Computed values

Q: What does HISS + transition-state theory with a kT/h prefactor give for a Si dangling bond (backed by two O and one Si) near the interface of SiO2 on Si(110) (1.4 Å into the amorphous SiO2 from interface 1, total charge 0, reaction: Si-F + H2O → Si-OH + HF) (remark: one path at one site in one model; a route with other bond changes is lower; the products have a lower arrangement; not checked against measurements)?
A: The zero-point-corrected log10 of the reverse reaction rate in s⁻¹ at 125 °C is 2.7 and the zero-point-corrected log10 of the reverse reaction rate in s⁻¹ at 400 °C is 7.1.

Task: estimate the r2SCAN+rVV10 + transition-state theory with a kT/h prefactor result for a Si dangling bond (backed by two O and one Ge) near the interface of SiO2 on Ge(001) (1.1 Å into the amorphous SiO2 from interface 2, total charge 0, reaction: Si• + NH3 → Si-NH2 + H) (remark: one path at one site in one model; the bonds that change differ from those named; the released atom ends up bonded, not free; the products have a lower arrangement; not checked against measurements).
Answer: zero-point-corrected log10 of the reverse reaction rate in s⁻¹ at 125 °C 9.9 and zero-point-corrected log10 of the reverse reaction rate in s⁻¹ at 400 °C 11.4

Task: estimate the HSE06 + transition-state theory with a kT/h prefactor result for a C dangling bond (backed by three Si, a C adatom on the hollow site) near the interface of SiO2 on the polar faces of 4H-SiC (model 3) (0.5 Å into the amorphous SiO2 from interface 1, the Si face, (0001), of 4H-SiC against SiO2, total charge 0, reaction: C• + H2 → C-H + H) (remark: one path at one site in one model; the products have a lower arrangement; this method missed its lab check).
Answer: zero-point-corrected log10 of the reverse reaction rate in s⁻¹ at 125 °C 8.2 and zero-point-corrected log10 of the reverse reaction rate in s⁻¹ at 400 °C 10.4

Task: estimate the RPBE + transition-state theory with a kT/h prefactor result for the oxygen monovacancy in the near-interface region of HfO2/SiO2 on (001) Si0.5Ge0.5 under Si-matched in-plane strain (0.3 Å into the Si0.5Ge0.5 from interface 1, the upper (001) face of Si0.5Ge0.5 against SiO2, total charge 0, reaction: Si-Si + HF → Si-F + H-Si) (remark: one path at one site in one model; an end point may not be fully relaxed; more than one step, with one saddle converged; not checked against measurements).
Answer: zero-point-corrected log10 of the reverse reaction rate in s⁻¹ at 125 °C -7.2 and zero-point-corrected log10 of the reverse reaction rate in s⁻¹ at 400 °C 1.3

Q: What does r2SCAN + transition-state theory with a kT/h prefactor give for a near-interface Si dangling bond backed by three O, SiO2 on Si0.75Ge0.25(001) strained to Si (3.6 Å into the amorphous SiO2 from interface 2, total charge 0, reaction: Si-H + H2S → Si-SH + H2) (remark: one path at one site in one model; the products have a lower arrangement; not checked against measurements)?
A: The zero-point-corrected log10 of the reverse reaction rate in s⁻¹ at 125 °C is -11.6 and the zero-point-corrected log10 of the reverse reaction rate in s⁻¹ at 400 °C is -1.4.

Q: What does HSE06 + transition-state theory with a kT/h prefactor give for a near-interface Si dangling bond backed by three O, SiO2 on Si0.5Ge0.5(001) strained to Si (3.6 Å into the amorphous SiO2 from interface 2, total charge 0, reaction: Si-Cl + H2O → Si-OH + HCl) (remark: one path at one site in one model; not checked against measurements)?
A: The zero-point-corrected log10 of the reverse reaction rate in s⁻¹ at 125 °C is -5.3 and the zero-point-corrected log10 of the reverse reaction rate in s⁻¹ at 400 °C is 2.4.

Q: What does r2SCAN+rVV10 + transition-state theory with a kT/h prefactor give for an O vacancy near the interface of SiO2 on relaxed Si0.25Ge0.75(001) (0.1 Å into the Si0.25Ge0.75 from interface 1, total charge 0, reaction: Si-Si + HF → Si-F + H-Si) (remark: one path at one site in one model; an end point may not be fully relaxed; the path dips below its end; not checked against measurements)?
A: The zero-point-corrected log10 of the reverse reaction rate in s⁻¹ at 125 °C is -7.7 and the zero-point-corrected log10 of the reverse reaction rate in s⁻¹ at 400 °C is 1.0.